{"formula": "Ni2Al3", "sg": "P-3m1", "case": "interstitial C, under 1 bar each of CH4 and H2, if no compound forms", "xc": "r2SCAN+rVV10 on rescaled r2SCAN geometries", "remark": "not checked against measurements", "common logarithm of the equilibrium C-to-host atom ratio in solid solution at 400 °C": -22.2, "common logarithm of the equilibrium C-to-host atom ratio in solid solution at 800 °C": -11.5}
{"formula": "Mo3Al", "sg": "Pm-3n", "case": "interstitial C, under 1 bar each of CH4 and H2, if no compound forms", "xc": "RPBE on rescaled r2SCAN geometries", "remark": "not checked against measurements", "common logarithm of the equilibrium C-to-host atom ratio in solid solution at 100 °C": -40.6, "common logarithm of the equilibrium C-to-host atom ratio in solid solution at 400 °C": -19.9, "common logarithm of the equilibrium C-to-host atom ratio in solid solution at 800 °C": -10.0}
{"formula": "HfN", "sg": "Fm-3m", "case": "interstitial C atom (C_i), C on the N site with the host atom pushed off it, p(CH4) = p(H2) = 1 bar, assuming no compound formation", "xc": "r²SCAN", "remark": "not checked against measurements", "common logarithm of the equilibrium C-to-host atom ratio in solid solution at 100 °C": -61.0, "common logarithm of the equilibrium C-to-host atom ratio in solid solution at 400 °C": -31.2, "common logarithm of the equilibrium C-to-host atom ratio in solid solution at 800 °C": -17.1}
{"formula": "Ta2N", "sg": "P-31m", "case": "interstitial C, C takes a site of N and pushes that atom out, under 1 bar each of CH4 and H2, if no compound forms", "xc": "PBEsol on rescaled r2SCAN geometries", "remark": "not checked against measurements; the lowest interstitial has a host atom off its site, which may take a high barrier to reach; in the undisturbed crystal it would dissolve less, bind to vacancies more strongly and perhaps move faster", "common logarithm of the equilibrium C-to-host atom ratio in solid solution at 100 °C": -3.0}
{"formula": "TiAlN2", "sg": "I41/amd", "case": "interstitial C, C takes a site of N and pushes that atom out, under 1 bar each of CH4 and H2, if no compound forms", "xc": "r²SCAN", "remark": "not checked against measurements", "common logarithm of the equilibrium C-to-host atom ratio in solid solution at 100 °C": -71.8, "common logarithm of the equilibrium C-to-host atom ratio in solid solution at 400 °C": -37.5, "common logarithm of the equilibrium C-to-host atom ratio in solid solution at 800 °C": -21.4}